Calculated properties

Y$_3$Cu$_3$Sb$_4$ in I-43d was studied in r²SCAN, where its max. polar LO freq. equals 204 cm⁻¹.

Within HSE, ZnFeF4 in Cmmm is found to have a high-frequency dielectric constant of 2.34, a refractive index n of 1.53, a birefringence Δn of 0.028, a sub-bandgap reflectance of 0.044 and a clamped-ion polarisability of 5.25 Å³ per formula unit.

TbFe2B2 in I4/mmm was studied in r²SCAN (remark: In frozen waves, with the same functional and other k-points, the mode nearest to the one at 322 cm⁻¹ lies at 306, so that frequency is doubtful), where its axial strain ε$_a$ (%) at a volume strain of 1% equals 0.26 and its per cent change in c-axis length for a unit-cell volume change of 1 per cent equals 0.49.

spinel ZnSc$_2$Se$_4$ (at 600 K) was studied in r²SCAN, where its phonon frequency below which 50% of the heat is carried equals 43 cm⁻¹ and its phonon frequency below which 90% of the heat is carried equals 111 cm⁻¹.

CaCo$_2$Si$_2$ in I4/mmm was studied in r²SCAN, where its 298 K rms displacement ⟨u_c²⟩^(1/2) of calcium atoms equals 0.078 Å, its u$_{rms}$,⊥c(Ca, 298 K) equals 0.073 Å, its 298 K rms displacement ⟨u_c²⟩^(1/2) of cobalt atoms equals 0.067 Å, its u$_{rms}$,⊥c(Co, 298 K) equals 0.060 Å, its 298 K rms displacement ⟨u_c²⟩^(1/2) of silicon atoms equals 0.076 Å and its u$_{rms}$,⊥c(Si, 298 K) equals 0.065 Å.

Within r2SCAN + spin-orbit coupling, hole carriers in monoclinic wolframite ScNbO$_4$ is found to have a 600 K Seebeck coefficient when doped to 1e+18 carriers per cubic centimeter of 839 μV/K, a 600 K Seebeck coefficient when doped to 1e+19 carriers per cubic centimeter of 641 μV/K, a 600 K Seebeck coefficient when doped to 1e+20 carriers per cubic centimeter of 443 μV/K and a 600 K Seebeck coefficient when doped to 1e+21 carriers per cubic centimeter of 249 μV/K.

CaMnF$_6$ in R-3 was studied in r2SCAN+U, where its rms vibrational amplitude of calcium along a single axis at T = 0 K equals 0.053 Å, its rms vibrational amplitude of manganese along a single axis at T = 0 K equals 0.042 Å and its rms vibrational amplitude of fluorine along a single axis at T = 0 K equals 0.070 Å.

Within HSE06 + spin-orbit coupling, hole carriers in K$_3$MnCrO$_8$ in R3m is found to have a 600 K Seebeck coefficient when doped to 1e+18 carriers per cubic centimeter of 770 μV/K, a 600 K Seebeck coefficient when doped to 1e+19 carriers per cubic centimeter of 572 μV/K, a 600 K Seebeck coefficient when doped to 1e+20 carriers per cubic centimeter of 376 μV/K and a 600 K Seebeck coefficient when doped to 1e+21 carriers per cubic centimeter of 194 μV/K.

La2ScVS6 in P21/c, No. 14 (temperature: 300 K) was studied in r²SCAN, where its median mean free path of heat-carrying phonons equals 30 nm, its median group velocity of heat-carrying phonons equals 2.4 km s⁻¹ and its median phonon lifetime (heat-carrying modes) equals 12 ps.

Within r²SCAN, Ba$_3$Ta$_2$O$_7$ in I4/mmm is found to have a DOS at the Fermi level (SOC included) of 0.23 per eV per atom.

AgMnPdO$_4$ in Imma (at 600 K) was studied in r2SCAN+U, where its median mean free path of heat-carrying phonons equals 4.8 nm, its median group velocity of heat-carrying phonons equals 2.3 km s⁻¹ and its median phonon lifetime (heat-carrying modes) equals 2.5 ps.

Within r²SCAN, Al$_2$GeSe in I-42d is found to have a Fröhlich polaron binding energy E$_p$ (hole) of 16 meV and an electron polaron binding energy (Fröhlich model) of 13 meV.

Electrons in ZrV2O7 in Pa-3 was studied in r2SCAN + spin-orbit coupling, where its 300 K Seebeck coefficient when doped to 1e+18 carriers per cubic centimeter equals -579 μV/K, its 300 K Seebeck coefficient when doped to 1e+19 carriers per cubic centimeter equals -382 μV/K, its 300 K Seebeck coefficient when doped to 1e+20 carriers per cubic centimeter equals -194 μV/K and its 300 K Seebeck coefficient when doped to 1e+21 carriers per cubic centimeter equals -62 μV/K.

Within r2SCAN + spin-orbit coupling, BiAuSeS in R3m (remark: The undoped crystal's own electrons and holes change the coefficient by 10 μV/K or more up to 10¹⁹ per cm³ at 600 K and up to 10²⁰ at 900 K, and the second set's often at heavier doping and lower temperature too. Those values, of which some even have their sign reversed, hang on the gap, and on giving electrons and holes the same relaxation time. r2SCAN usually makes a gap too narrow. HSE06 gives these bands a gap of 0.71 eV) is found to have a 300 K intrinsic carrier concentration of 1.4e+16 per cm³, a 600 K intrinsic carrier concentration of 1.9e+18 per cm³ and a 900 K intrinsic carrier concentration of 1.3e+19 per cm³.

Within r2SCAN+U, Ag3MnF7 in Cm is found to have an atomic volume of 14 Å^3/atom.

Cu$_2$SiS$_3$ in Cmc2$_1$ was studied in r²SCAN, where its orientationally averaged static dielectric constant ε(0) equals 9.6, its mean polar optical phonon energy equals 51 meV and its ⟨ħω_ph⟩ equals 30 meV.

Within r2SCAN + spin-orbit coupling, hole carriers in Sc$_3$TaO$_7$ in C222$_1$ is found to have a 600 K Seebeck coefficient when doped to 1e+18 carriers per cubic centimeter of 741 μV/K, a 600 K Seebeck coefficient when doped to 1e+19 carriers per cubic centimeter of 543 μV/K, a 600 K Seebeck coefficient when doped to 1e+20 carriers per cubic centimeter of 346 μV/K and a 600 K Seebeck coefficient when doped to 1e+21 carriers per cubic centimeter of 157 μV/K.

RhSn$_2$ in Cmce (at 600 K) was studied in r²SCAN, where its phonon frequency below which 50% of the heat is carried equals 52 cm⁻¹ and its phonon frequency below which 90% of the heat is carried equals 122 cm⁻¹.

Within r²SCAN, Zr$_3$O in P6$_3$22 (at 600 K) is found to have a cubic anharmonic force as a percentage of the harmonic force at classical thermal displacements of 20, a percentage of the inverse lifetime of heat-carrying phonons due to four-phonon collisions of 7 and a percentage contribution of tunneling to thermal conductivity of 2.

CaMg$_{14}$CoO$_{16}$ in P4/mmm (at 600 K) was studied in r2SCAN+U, where its cutoff frequency for 50% of the phonon heat transport in 100 nm grains equals 135 cm⁻¹ and its cutoff frequency for 90% of the phonon heat transport in 100 nm grains equals 353 cm⁻¹.

The 1s core orbital of boron in ScB$_{12}$ in Fm-3m was studied in HSE, where its binding energy below the Fermi energy equals 187.14 eV.

Ca$_3$Mn$_2$Si$_4$O$_{14}$ in C2/c was studied in r2SCAN+U, where its mean Ca on-site force constant equals 111 N/m, its mean Mn on-site force constant equals 340 N/m, its mean Si on-site force constant equals 734 N/m and its mean O on-site force constant equals 303 N/m.

Within r²SCAN, CaAgAsO$_4$ in Cmcm (at 300 K) is found to have a phonon frequency below which 50% of the heat is carried of 63 cm⁻¹ and a phonon frequency below which 90% of the heat is carried of 210 cm⁻¹.

Within r²SCAN, Ca$_4$GeS$_5$ in I4 is found to have a frequency of the strongest IR mode of 235 cm⁻¹, an infrared intensity I$_{IR}$ of the strongest IR-active phonon of 1042 km/mol, an IR intensity summed over all modes of 5129 km/mol and a max. polar LO freq. of 342 cm⁻¹.